Calculated properties

Formula & Space group & Theory & Shear modulus of elasticity [GPa] & E-modulus [GPa] \\
\hline
monoclinic lutetium indium chromium oxide (Lu7InCr12O48) & C2 & r²SCAN & 30 & 80 \\